When Ti28N33 in Fmmm is calculated with r²SCAN, the volumetric mass density is 4.90 g/cm³, the E_hull (compound itself excluded from the hull) is 40 meV per atom, the cohesion energy is 6.53 eV per atom and the DOS at the Fermi level is 0.21 per eV per atom.
We ran r²SCAN on CsUV3O11 in P-1 and found that its volumetric mass density is 4.88 g/cm³, its E_hull (compound itself excluded from the hull) is 10 meV per atom and its cohesion energy is 5.94 eV per atom.
When Pa2ZrN3 in P63/mmc is calculated with r²SCAN, the volumetric mass density is 11.70 g/cm³, the E_hull (compound itself excluded from the hull) is 56 meV per atom, the cohesion energy is 7.25 eV per atom and the DOS at the Fermi level is 0.38 per eV per atom.
When Cu24AsSe6S5 in P1 is calculated with PBEsol, the volumetric mass density is 6.71 g/cm³, the E_hull (compound itself excluded from the hull) is 39 meV per atom and the DOS at the Fermi level is 0.15 per eV per atom.
We ran r2SCAN+D4 on Ta4TeSe4S3 in R3m and found that its volumetric mass density is 7.69 g/cm³, its E_hull (compound itself excluded from the hull) is 31 meV per atom and its DOS at the Fermi level is 0.47 per eV per atom.
When Hf2OsTl in P4/mmm is calculated with r²SCAN, the volumetric mass density is 15.62 g/cm³, the cohesion energy is 6.02 eV per atom and the DOS at the Fermi level is 0.722 per eV per atom.
Experiment gives Cs2S (Pnma) a density of 4.19 g/cm³ (direct density measurement) and a cohesive energy of 2.74 eV per atom (heats of formation). When Cs2S in R-3m is calculated with r2SCAN+rVV10, the volumetric mass density is 2.93 g/cm³, the E_hull (compound itself excluded from the hull) is 180 meV per atom and the cohesion energy is 2.64 eV per atom.
We ran r²SCAN on Sc2Mo6O21 in R-3 and found that its volumetric mass density is 3.55 g/cm³, its E_hull (compound itself excluded from the hull) is 60 meV per atom and its cohesion energy is 5.86 eV per atom.
When Pt6AlPb in I4/mmm is calculated with r²SCAN, the volumetric mass density is 16.57 g/cm³, the E_hull (compound itself excluded from the hull) is 67 meV per atom, the cohesion energy is 5.44 eV per atom and the DOS at the Fermi level is 0.72 per eV per atom.
We ran r²SCAN on Heusler ScPt2Al and found that its volumetric mass density is 11.98 g/cm³, its E_hull (compound itself excluded from the hull) is 80 meV per atom, its cohesion energy is 5.93 eV per atom and its DOS at the Fermi level is 0.42 per eV per atom.
We ran r²SCAN on Mn2Fe3Ge3 in Cmcm and found that its volumetric mass density is 7.74 g/cm³, its E_hull (compound itself excluded from the hull) is 59 meV per atom, its cohesion energy is 4.08 eV per atom and its DOS at the Fermi level is 0.43 per eV per atom.
We ran r2SCAN+rVV10 on PbGa7O9F7 in P2 and found that its volumetric mass density is 6.11 g/cm³, its E_hull (compound itself excluded from the hull) is 84 meV per atom and its cohesion energy is 4.56 eV per atom.
When KNaNb2Te4 in P-3m1 is calculated with r2SCAN+rVV10, the volumetric mass density is 5.95 g/cm³, the E_hull (compound itself excluded from the hull) is 35 meV per atom and the cohesion energy is 3.98 eV per atom.
As measured, CuGeO3 (Pmma) has a density of 5.1 g/cm³ (300 K). We ran r2SCAN+U+rVV10 on CuGeO3 in P21/m and found that its volumetric mass density is 5.25 g/cm³ and its E_hull (compound itself excluded from the hull) is 45 meV per atom.
When Co4Mn9O26 in C2/c is calculated with r2SCAN+U+rVV10, the volumetric mass density is 4.56 g/cm³ and the E_hull (compound itself excluded from the hull) is 125 meV per atom.
When GaVO4 in C2/m is calculated with PBEsol, the volumetric mass density is 4.49 g/cm³ and the E_hull (compound itself excluded from the hull) is 30 meV per atom.
When Na4Al3HSi3O12 in P-43n is calculated with r²SCAN, the volumetric mass density is 2.25 g/cm³, the E_hull (compound itself excluded from the hull) is -12 meV per atom and the cohesion energy is 5.60 eV per atom.
When GaReO5 in P212121 is calculated with r²SCAN, the volumetric mass density is 5.08 g/cm³, the E_hull (compound itself excluded from the hull) is 56 meV per atom and the cohesion energy is 5.28 eV per atom.
When KZr2O2N in P63/mmc (no spin) is calculated with r²SCAN, the volumetric mass density is 5.38 g/cm³, the cohesion energy is 6.11 eV per atom and the DOS at the Fermi level is 0.042 per eV per atom.
When CaCuF4 in I4/mcm is calculated with r2SCAN+rVV10, the volumetric mass density is 4.05 g/cm³, the E_hull (compound itself excluded from the hull) is -14 meV per atom and the cohesion energy is 4.74 eV per atom.
We ran r2SCAN+rVV10 on LaOs2Si in Cmcm and found that its volumetric mass density is 11.82 g/cm³, its E_hull (compound itself excluded from the hull) is 77 meV per atom, its cohesion energy is 6.93 eV per atom and its DOS at the Fermi level is 0.61 per eV per atom.
When Al3Mo8N16 in P2/m is calculated with r²SCAN, the volumetric mass density is 6.15 g/cm³, the E_hull (compound itself excluded from the hull) is 234 meV per atom, the cohesion energy is 5.42 eV per atom and the DOS at the Fermi level is 0.39 per eV per atom.
When ThCd3P2Se2 in R3m is calculated with r2SCAN+rVV10, the volumetric mass density is 6.04 g/cm³, the E_hull (compound itself excluded from the hull) is 70 meV per atom and the cohesion energy is 3.65 eV per atom.
In experiments on Co2O3 (hexagonal), the density is 5.18 g/cm³. We ran r²SCAN on Co2O3 in R-3c and found that its volumetric mass density is 6.54 g/cm³, its E_hull (compound itself excluded from the hull) is -39 meV per atom and its cohesion energy is 4.92 eV per atom.